Computed values

cubic TiS2, under biaxial strain of -0.75% in the (110) plane by PBEsol => lowest optical phonon at the zone centre (negative if imaginary) 81.36 cm⁻¹
Ge2ZnS2Te in P3m1, lattice parameters set to Ge2SnS2Te values by PET-OMAD-S (machine-learned potential) => lowest optical phonon at the zone centre (negative if imaginary) 34.21 cm⁻¹